Calculated properties

Q: What does r2SCAN give for Mg2GaPN4 [Pmn21]?
A: The switching energy barrier ΔE (upper limit) is 336 meV/atom, the upper limit on the intrinsic ferroelectric switching field Esw is 65.3 MV/cm and the energy of the nonpolar reference structure relative to the polar phase is 336 meV/atom.

Q: What does r2SCAN give for GaSc3S6 [Cmc2_1, no. 36]?
A: The switching energy barrier ΔE (upper limit) is 152 meV/atom, the polar well depth ΔE per atom (upper bound) is 123 meV/atom, the upper limit on the intrinsic ferroelectric switching field Esw is 272 MV/cm and the energy of the nonpolar reference structure relative to the polar phase is 123 meV/atom.

Q: What does r2SCAN give for AlBi3O6 [Cmc2_1, no. 36]?
A: The switching energy barrier ΔE (upper limit) is 303 meV/atom, the polar well depth ΔE per atom (upper bound) is -4.0 meV/atom, the upper limit on the intrinsic ferroelectric switching field Esw is 534 MV/cm and the energy of the nonpolar reference structure relative to the polar phase is 193 meV/atom.

Task: estimate the r2SCAN result for Ca4OCl6 [P6_3mc, no. 186].
Answer: switching energy barrier ΔE (upper limit) 169 meV/atom, polar well depth ΔE per atom (upper bound) 169 meV/atom, upper limit on the intrinsic ferroelectric switching field Esw 296 MV/cm and energy of the nonpolar reference structure relative to the polar phase 169 meV/atom

Q: What does r2SCAN give for AgSeF5 [Cc, no. 9]?
A: The switching energy barrier ΔE (upper limit) is 130 meV/atom, the polar well depth ΔE per atom (upper bound) is 130 meV/atom and the energy of the nonpolar reference structure relative to the polar phase is 130 meV/atom.

Q: What does r2SCAN give for CsNa2Be6(BO3)5 [C2]?
A: The switching energy barrier ΔE (upper limit) is 307 meV/atom, the upper limit on the intrinsic ferroelectric switching field Esw is 146 MV/cm and the energy of the nonpolar reference structure relative to the polar phase is 307 meV/atom.

Task: estimate the r²SCAN+U result for La3YFe4O12 [Pm].
Answer: switching energy barrier ΔE (upper limit) 57.4 meV/atom, polar well depth ΔE per atom (upper bound) 57.4 meV/atom, upper limit on the intrinsic ferroelectric switching field Esw 204 MV/cm and energy of the nonpolar reference structure relative to the polar phase 57.4 meV/atom

Task: estimate the r2SCAN result for LiSrPO4 [P61].
Answer: switching energy barrier ΔE (upper limit) 146 meV/atom, polar well depth ΔE per atom (upper bound) 35.9 meV/atom, upper limit on the intrinsic ferroelectric switching field Esw 291 MV/cm and energy of the nonpolar reference structure relative to the polar phase 35.9 meV/atom